{"formula": "SiGe", "sg": "P1, #1", "case": "pressure: 10 GPa", "xc": "DFT (r2SCAN)", "mean atomic volume [Å^3/atom]": 17.6}
{"formula": "MoTi", "sg": "Cmmm, #65", "case": "uniaxial strain ∥ [001]: +1%", "xc": "DFT (LDA)", "mean density of states in a window of roughly ±0.2 eV centred on EF [states/eV per atom]": 1.130, "average electron speed at the Fermi level [10⁵ m/s]": 4.728, "total energy per atom referenced to zero strain [meV/atom]": 0.613, "uniaxial stress (tension positive) [GPa]": 1.507}
{"formula": "1T-HfSe2", "sg": "P-3m1", "case": "-3% biaxial strain in the (0001) plane", "xc": "rev-vdW-DF2", "total energy per atom referenced to zero strain [meV/atom]": 21.52, "average in-plane stress (σxx + σyy)/2 (tensile > 0) [GPa]": -4.727}
{"formula": "ZnAgMn6N2", "sg": "P4/mmm, #123", "xc": "DFT (LDA)", "mean atomic volume [Å^3/atom]": 10.5}
{"formula": "MgCu3S4", "sg": "P4mm", "xc": "rev-vdW-DF2", "density [g cm⁻³]": 3.924, "mean NN distance [Å]": 2.349, "a-axis lattice constant [Å]": 6.353, "unit cell dimension c [Å]": 3.598, "mean Mg-site bond distance (CN = 8) [Å]": 2.837}
{"formula": "GeSi3O8", "sg": "C2, #5", "case": "biaxially strained by -1.2% in the (001) plane", "xc": "SCAN", "computed direct band gap [eV]": 5.445}
{"formula": "SnGaAg2", "sg": "P-6m2, #187", "xc": "PET-MAD-S 1.6 (machine-learned potential)", "formation energy per atom [eV per atom]": 0.12}
{"formula": "HfSiC2", "sg": "Cm, #8", "case": "in the TiSiC2 lattice", "xc": "DFT-PBEsol", "mean NN distance [Å]": 1.903, "mean Hf-site bond distance (CN = 4) [Å]": 2.070}
{"formula": "Al2InScO6", "sg": "P-3m1, #164", "case": "pressure: 3 GPa", "xc": "DFT-PBEsol", "relative volume change [%]": -1.431}
{"formula": "CuPt-ordered Ga2SbAs", "sg": "R3m", "xc": "optB88-vdW", "remark": "doubtful", "mean density of states in a window of roughly ±0.2 eV centred on EF [states/eV per atom]": 0.037}
{"formula": "Ti2SiGe", "sg": "Pmmm, #47", "xc": "DFT (LDA)", "mean atomic volume [Å^3/atom]": 14.5}
{"formula": "CsNaCl2", "sg": "Cmcm", "xc": "DFT-PBEsol", "remark": "without LO-TO splitting", "highest Γ-point phonon frequency [cm^-1]": 211}